formula & space group & system & functional & remark & result \\
\hline
Si-H bond breaking by aqueous OH⁻ etchant on silicon (SiH(SiH3)F-H cluster model) & - & 1 M etchant, 3 more waters treated explicitly, associative channel & LC-ωPBE-D3(BJ)/SMD//B3LYP-D4 & this method missed its lab check; the change with temperature is unreliable; another path, with a much lower barrier, may be taken instead; rough, as its top isn't a saddle & decadic logarithm of the Eyring–Polanyi rate per bond in s⁻¹ at 80 °C with etchant at 1 mol dm⁻³ 6.6 \\
tetragonal SrTiO3 & - & vanadium-on-Ti substitution, charge +1, atom: Ti with 6 O at 1.85 to 2.15 Å, 3.9 Å from the defect & r²SCAN ΔSCF & such values missed their lab check, which had only other elements & Ti 2p core-electron binding energy shift (ΔCEBE) relative to the pristine lattice -0.03 eV; initial-state Ti 2p binding-energy shift with respect to the pristine crystal -0.08 eV; core-hole screening component of the titanium 2p XPS chemical shift vs. the defect-free crystal 0.05 eV \\
an N dangling bond (backed by three Ga) near the interface of SiO2 on the polar faces of GaN & - & 0.9 Å into the GaN from interface 2, the N face, (000-1), of GaN against SiO2, total charge 0, reaction: N-H + H′2 → N-H′ + HH′ & r2SCAN & one path at one site in one model; only H's modes are counted; not checked against measurements & ZPE correction to Ea,fwd with ordinary hydrogen (protium) 0.022 eV; zero-point energy correction to the forward activation energy, with deuterium 0.016 eV; ΔE_ZPE,rev (H) 0.020 eV; zero-point contribution to the barrier of the back reaction with deuterium 0.014 eV; ZPE correction to the reaction energy (H) 0.002 eV; zero-point vibrational energy (ZPVE) correction to the energy of reaction, deuterium case 0.001 eV \\
reaction Rh(CH2CHCHCH2)(Cp)* + O* → Rh(cyclo[CCHCHCHCH])(CH2CHCHCH2)* + OH* on Rh(211) & - & - & harmonic transition-state theory on r²SCAN+rVV10//rev-vdW-DF2 & the same calculation in rev-vdW-DF2 missed its lab check on barriers; an adsorbate's ring lies on the surface, and has nearly left its metal; DFT didn't follow the whole path; the slab's lower magnetic state isn't used & lg(k_rev/s⁻¹) at 300 °C, site-normalised, unit coverages -11.0 \\
gaseous GeEt & - & name: ethylgermanium & binary-encounter-Bethe (BEB) theory on G0W0 levels//ωB97X-D3(BJ) & not checked against measurements & electron-impact TICS at 8 eV 0.271 Å²; electron-impact TICS at 10 eV 0.946 Å²; electron-impact TICS at 12 eV 1.75 Å²; electron-impact TICS at 15 eV 3.07 Å²; electron-impact TICS at 20 eV 5.55 Å²; electron-impact TICS at 30 eV 8.64 Å² \\
the aqueous cleavage of the Al-N bond of Al(NH2)2(NH3)-NHAl(NH2)2(NH3) (a cluster model of AlN) by HF with H3O⁺ & - & 3 further explicit waters, etchant at 1 mol/L, its parts already together, a path on which the metal first binds the new group & PBE0-D3(BJ)/SMD//B3LYP-D4 & this method missed its lab check; includes the metal's uptake of water; the metal may hold too few waters; forms with a further bridge, which can be much lower, were left out & G(reactant complex) − G(separated reactants) at 25 °C -407.0 kJ/mol; G_rel of the 1st TS (forming Al–F bond, 25 °C, zero at separated reactants) -367.7 kJ/mol; relative Gibbs energy ΔG of the intermediate (bond uncleaved, incoming non-water group bound to the metal, 25 °C, separated reactants as zero) -435.2 kJ/mol; Gibbs free energy of TS2 (Al–N bond cleavage) relative to the separated reactants at 25 °C -364.7 kJ/mol; G(product complex) − G(separated reactants) at 25 °C -458.3 kJ/mol \\
the aqueous cleavage of the Ge-O bond of Ge(OH)3-OGe(OH)3 (a cluster model of GeO2) by HF & - & no further explicit waters, etchant at 1 mol/L, an alternative to the lowest path found, associative path & ωB97M-V/C-PCM//B3LYP-D4 & this method missed its lab check & Gibbs energy of activation at 25 °C taken as the largest increase from the reactants or any preceding minimum 84.0 kJ/mol \\
reaction of NH2OH with GeH2(OH)(SiH3) in water to give GeH2(OH)(ONH2) and SiH4 & - & in pure water, 1 M undissociated molecules, continuum solvation only & ωB97M-V/C-PCM//B3LYP-D4 & checked against only a few measurements & ΔG_rxn at 25 °C -26.1 kJ/mol \\
additional Cl atom in a-Al60Ti40 & - & one model cell, saddle point controlling the easiest unbounded migration path, neighbouring Al (2.24 Å) and Ti (2.35, 2.42 Å), no ZPE & RPBE on rescaled r²SCAN geometries & not checked against measurements; a site's energy may be too low, if the glass itself settled; a most stable site has a host atom moved to another place, and a lower one may have been missed; for H in metallic glasses such barriers are mostly above the measured ones; a learned potential made the glass & diffusion activation energy ED 1.81 eV \\
HfSiO4 & I4_1/amd & defect pair of a N-on-O substitution and a F-on-O substitution (NO–FO), charge +1, spin 1/2, about Cs symmetry, nucleus: Hf with 6 O at 2.05 to 2.24 Å, 1 N at 2.19 Å and 1 F at 2.61 Å, 2.19 Å from the atom with the most spin & r²SCAN on HSE06 geometries & the isotropic part lacks core polarization & A_iso(¹⁷⁷Hf) -27.2 MHz; dipolar ¹⁷⁷Hf hyperfine coupling constant T (A∥ = a_iso + 2T) -1.43 MHz \\
Cl on O's site in amorphous In-Ga-Zn oxide (In:Ga:Zn = 2:1:2) & - & at an O site originally bonded to Zn at 2.01 Å, In at 2.08 Å, In at 2.19 Å, In at 2.24 Å & HISS & a learned potential made the glass; not checked against measurements; one site in one model & Fermi level, counted upwards from the conduction band minimum, at which the ion takes two electrons and parts into a neutral O vacancy and a distant ion (charge +1) -0.12 eV \\
the gas-phase ligand exchange TaH2(CH3O)3 + BH3 → TaH3(CH3O)2 + BH2OCH3 & - & - & collision-limit rate theory on ωB97M-V//ωB97X-D3(BJ) & not checked against measurements; no saddle was found, and the real rate may be far lower; the pair may be trapped as a complex & upper bound on log10(k∞/cm³ molecule⁻¹ s⁻¹) at 100 °C -9.2; upper bound on log10(k∞/cm³ molecule⁻¹ s⁻¹) at 200 °C -9.2; upper bound on log10(k∞/cm³ molecule⁻¹ s⁻¹) at 300 °C -9.1; upper bound on log10(k∞/cm³ molecule⁻¹ s⁻¹) at 400 °C -9.1 \\
the reaction MoO2(acac)2* → MoO(acac)2* + O* on Mo(110) precovered with 14.3 Al per nm² & - & 1.75 nm² cell, acac: acetylacetonate & harmonic transition-state theory on rev-vdW-DF2 & this method missed its lab check on clean surfaces' barriers; no saddle, as the path falls straight to the products; may be too fast, as any rise to the separated fragments isn't counted & log10 of the forward rate constant in s⁻¹ at 200 °C 11.7; log10 of the forward rate constant in s⁻¹ at 300 °C 12.0; log10 of the forward rate constant in s⁻¹ at 400 °C 12.1; log₁₀ of the surface reaction probability per collision from the gas phase at 300 °C 0.0 \\
unsupported 4-cation-layer Hf0.5Zr0.5O2 (110) slab cleaved from the centrosymmetric orthorhombic Pbcn phase & - & indices based on a 5.0 × 5.7 × 5.2 Å unit cell, layered Hf/Zr ordering, 3 adsorbed H2O per face, 39 Å² surface cell & r²SCAN+rVV10 & not checked against measurements; it may have no barrier to the lower form; some molecules are loosely bound and turn easily; sensitive to the arrangement of H; only metastable & mean Bader charge of H2O bound to no cations (at the face with the higher vacuum level) 0.00 e \\
elementary step cyclo[C(CH2CH3)(O)CHCHCHCH]* → (EtCp)* + O* over Ir(100) & - & - & harmonic transition-state theory on optB88-vdW//rev-vdW-DF2 & the same calculation in rev-vdW-DF2 missed its lab check on barriers & log10 of the forward rate constant in s⁻¹ at 200 °C 7.6; log10 of the forward rate constant in s⁻¹ at 300 °C 8.6; log10 of the forward rate constant in s⁻¹ at 400 °C 9.3; lg(k_rev/s⁻¹) at 300 °C, site-normalised, unit coverages 0.9 \\
low-density non-crystalline InGaZnO4 (mass density 5.24 g/cm³) & - & O atom (bonded to 3 In; 2.96 Å from the defect) at an O vacancy with one H 3.7 Å away (charge -1; as H on metal; the missing O was bonded to 1 In and 2 Zn; the metals nearest to the vacant site are In at 1.7 Å, Zn at 1.8 Å, Zn at 1.9 Å, Zn at 2.5 Å and Zn at 3.2 Å) & HSE06 on r²SCAN geometries & such values missed their lab check; a learned potential made the glass; metals trap two of the electrons, and in HSE06 such forms are almost never as stable as charge +1 & ¹⁷O quadrupole coupling C_Q (eQV_zz/h) 5.29 MHz \\
amorphous SiO2 surface with Si-CH3 species at an areal density of 4.1 nm⁻² & - & surface Si atom (bonded to 3 O, and to N of the adsorbate; 1.5 Å below the adsorbate-free surface's top heavy atom) beside reacted atomic N (turned into CH3N (with CH3 from the slab, on Si)), adsorbate coverage of 0.69 per nm² & r²SCAN+rVV10 & one small patch, and a learned potential made the glass; other products may be lower & shortest Si-O bond distance 1.62 Å; maximum bond distance r_max(Si–O) 1.66 Å; silicon–nitrogen bond distance to the adsorbate 1.71 Å \\
initially bare Si(100), with buckled dimers (p(2×2)), then modified (added HBr: 6.8 per nm²) & - & recoil ejection of Br from the surface, kick along the outward normal to the Br atom, which has 1 Br-Si bond to the surface and is outermost, 1.18 nm² cell at 0 K, one trajectory after a recoil of 4.076 eV, the departing fragment being the kicked atoms with any ligands that hung on them, less any that have broken away & r²SCAN molecular dynamics & may be off, as the trajectory didn't conserve energy well & kinetic energy of the departing fragment along the surface normal at t = 18.39 fs 3.46 eV; kinetic energy of the departing fragment along the surface normal at t = 35.99 fs 2.51 eV; kinetic energy of the departing fragment along the surface normal at t = 57.99 fs 1.49 eV; kinetic energy of the departing fragment along the surface normal at t = 88.79 fs 0.95 eV; kinetic energy of the departing fragment along the surface normal at t = 126.19 fs 0.41 eV; kinetic energy of the departing fragment along the surface normal at t = 394.59 fs 0.04 eV \\
non-crystalline Ga-Zn oxide of metal composition Ga:Zn = 5:1 & - & O atom (bonded to 2 Ga and 1 Zn; 3.14 Å from the defect) at interstitial H (charge -1; as a hydroxyl; nearest metals Ga at 2.4 Å, Ga at 2.5 Å, Ga at 2.5 Å, Ga at 2.6 Å and Zn at 2.6 Å) & r2SCAN & not checked against measurements; a learned potential made the glass; metals trap two of the electrons; includes a lasting rearrangement of the glass; without the cell's charged background, about 0.2 eV higher per unit of positive charge; with the core hole its sign may differ & initial-state O 1s core-level binding energy shift relative to the O average in the defect-free film -0.41 eV; initial-state contribution to the O 1s binding energy shift, referenced to the same atom with no defect present 0.02 eV \\
baddeleyite (ZrO2) & - & defect pair of a Sr-on-Zr substitution and a Nb-on-Zr substitution (SrZr–NbZr), charge -2, spin 1/2, about C1 symmetry, nucleus: Nb with 7 O at 1.94 to 2.29 Å, part of the defect and with the most spin & HSE06 & not checked against measurements & ⁹³Nb quadrupolar coupling constant (CQ) -111 MHz; η 0.68 \\
Sb_6/hydroxylated α-Al2O3(0001) with 15.3 μ-OH per nm² & - & most stable 3D or vertical isomer & r²SCAN+rVV10 & - & shortest Sb-Sb distance in the cluster 2.86 Å; minimum distance to surface H atoms 2.82 Å; cluster charge by Bader (QTAIM) partitioning 0.08 e; Hirshfeld net spin population N↑ − N↓ of the cluster 0.0 Bohr magnetons; cluster adhesion energy referenced to the unrelaxed gas-phase cluster in its supported shape (positive means bound) 0.90 eV \\
wurtzite AlN & - & defect pair of a N vacancy and a Si-on-Al substitution (VN–SiAl), charge -1, spin 1/2, about Cs symmetry, nucleus: N with 1 Si at 1.87 Å and 3 Al at 1.90 to 1.93 Å, 4.13 Å from the atom with the most spin, mean of 2 alike & HSE06 & - & net p-electron spin within the atom's projector augmented-wave sphere 0.009 electrons \\
bulk AlSb (F-43m) in which Be substitutes for 6.25% of the Al (N_Be = 1.1×10²¹ cm⁻³) & - & periodically repeated neutral impurity, at the pure host's r2SCAN+rVV10 lattice constants, SOC not included & r2SCAN & the same calculation in HSE06 missed its lab check & Drude effective mass for an equal density of holes in the rigid bands of the undoped host 0.443 mₑ; unscreened plasma energy of the undoped host in the rigid-band approximation at the same hole concentration 1.83 eV \\
the reaction ZrI4* + Al* → ZrI3* + AlI* on Al-terminated D023-ZrAl3(110) & - & - & RPBE//rev-vdW-DF2 & the saddle is only one stage's, and another may be higher; DFT didn't follow the whole path & Ea relative to separately adsorbed reactants 0.62 eV \\